Calculated properties

substitutional F at the O site in a-InGaZnO with In:Ga:Zn = 1:2:1, site mean, EF set to the CBM, μ values = ½E(F2) and ½E(O2)
functional: r²SCAN
remark: a learned potential made the glass; not checked against measurements; some of its traps are shallow in r2SCAN, and may ionise in a larger cell
formation energy (charge -1): 0.46 eV

vitreous TiO2, reaction Ti-O + NH3 → Ti-NH2 + H-O of one molecule with one Ti-O bond, single 1.92 Å bond picked for low TS energy, attacked Ti 5-fold coordinated by O, leaving O 3-fold coordinated by Ti with its other bonds at 105° and 114° to this one
functional: r2SCAN+rVV10
remark: a learned potential made the glass; other bonds change too
zero-point correction to the energy of the molecule beside the bond before it reacts (relative to the free gas and the empty glass): 0.15 eV